First-principles data

| formula | case | functional | remark | energy change from the stoichiometric interface (relative to O2 and H2 at 0 K, uncorrected) [eV per OH added] |
|---|---|---|---|---|
| short-circuited RuAl(110)/Hf0.5Zr0.5O2(001)/RuAl(110) capacitor with a ferroelectric Pca2_1 film | 8 cation planes thick, ordered alloy, CsCl-type RuAl strained to fit the film, abrupt single-domain model, polarization counted from cubic fluorite, with 1/2 O added and 1/2 H added for each outermost cation at its top interface, polarized toward the top interface | PBEsol with a finer k-mesh on r2SCAN+rVV10 geometries | not checked against measurements; includes any change in the interface's reconstruction | -4.26 |